Simulation summary

* orthorhombic CuCN2(100) slab [Cmcm, orthorhombic], 7.4 Å slab: PBEsol vacuum work function 5.48 eV
* orthorhombic SrCaAuN(001) slab [Cmcm, orthorhombic], 9.8 Å slab: PBEsol+D3(BJ) vacuum work function 2.54 eV
* monoclinic Mn3Ga2Al2(100) slab [C2/m, monoclinic], 4.0 Å slab: HSE06 vacuum work function 4.38 eV
* UFeSi [Pnma], (010) surface, 3.8 Å film: r2SCAN vacuum work function 4.29 eV
* HfWTi2O8, slab cut parallel to the (100) plane, ~10 Å slab cut parallel to the {100} planes of the tetragonal parent structure: r2SCAN (remark: doubtful: the cell isn't fully relaxed) vacuum work function 4.89 eV
* Mg5ZnGa4 [P4/mmm], (110) surface, 4.7 Å film: LDA vacuum work function 3.83 eV
* Ta4W5 [I4/mmm], (101) surface, 9.1 Å film: PBEsol vacuum work function 4.05 eV
* Ba4SbS2 [Cmcm], (010) surface, 14.6 Å film: r2SCAN+D4 vacuum work function 2.20 eV